Simulation summary

C₆Hf₅Sc (010) surface (space group C2/m), 14.7 Å film / HSE12s / density of states N(E) averaged over approximately EF ± 0.2 eV 0.226 states/eV per atom